First-principles data

Within HSE06, C_S in wurtzite CdS is found to have a nearest-neighbour C–S distance, charge state +3 of 1.58 angstrom, a carbon displacement from the lattice site in the +3 charge state of 1.43 angstrom, a nearest-neighbour C–S distance, charge state +2 of 1.67 angstrom, a carbon displacement from the lattice site in the +2 charge state of 2.42 angstrom, a nearest-neighbour C–Cd distance, charge state 0 of 2.25 angstrom and a carbon displacement from the lattice site in the 0 charge state of 0.06 angstrom.